Q: What does r2SCAN+rVV10 give for CsKAgTeBr [Cmc21]?
A: The volume is 37.1 Å³ per atom.

Q: What does r²SCAN give for a (201) slab of monoclinic LaMgAl3C2N2 [C2/m]?
A: The adsorption energy of whole CH4 in r2SCAN is -0.18 eV.

Q: What does r²SCAN give for chalcopyrite BeGeP2?
A: The bulk modulus is 91 GPa.

Q: What does r2SCAN+rVV10 give for tetragonal Ba40RuBi16O15 [I4mm]?
A: The density is 6.24 g/cm³, the energy above competing phases is 81 meV/atom and the cohesive energy is 4.30 eV/atom.

Q: What does r²SCAN give for monoclinic LaMoSbO6 [P21/m]?
A: The volume is 17.3 Å³ per atom.

Q: What does a search for surface states (r2SCAN) give for CaMg2AsP [P21/c]?
A: The computed reach of empty surface states into the gap is 0.00 eV, the computed reach of filled surface states into the gap is 0.00 eV and the computed part of the gap that surface states fill is 0.00 eV.

Q: What does r2SCAN+rVV10 give for a (10-12) slab of trigonal GeTe3 [P-3m1] (remark: perhaps lowered by a distortion)?
A: The surface energy is 0.30 J/m².

Task: estimate the r²SCAN result for cubic Mg4Pd3Sb4 [P-43m].
Answer: density 6.17 g/cm³, energy above competing phases 39 meV/atom, cohesive energy 3.25 eV/atom and states at Fermi level 0.44 per eV per atom

Q: What does DD-r2SCANH give for calcium ferrite-type CaAl2O4?
A: The excess of the least direct gap over the band gap by DD-r2SCANH is 0.00 eV.

Q: What does r2SCAN+U give for monoclinic Ti24Ta2O53 [C2]?
A: The shear modulus is 60 GPa and the Young's modulus is 165 GPa.

Q: What does r²SCAN give for ZrAl2Ge [I4/mmm]?
A: The bulk modulus is 106 GPa.

Task: estimate the r²SCAN result for a (01-12) slab of rhombohedral ScNbFeAl3 [R-3m].
Answer: surface energy 1.81 J/m²

Task: estimate the r²SCAN result for monoclinic Rb2ZnZrSeS3 [Cm].
Answer: density 4.05 g/cm³, energy above competing phases 60 meV/atom and cohesive energy 3.97 eV/atom

Q: What does r²SCAN give for the point defect V_Co (q = 0) in quaternary Heusler MnCoRhSn [F-43m] (Co-rich)?
A: The defect formation energy is 0.41 eV.

Task: estimate the r²SCAN result for trigonal Ni9Cu3O [P-31m].
Answer: shear modulus 84 GPa and Young's modulus 221 GPa

Q: What does r2SCAN+rVV10 give for orthorhombic RbZr2OTe2 [Amm2]?
A: The energy of formation is -1.72 eV per atom.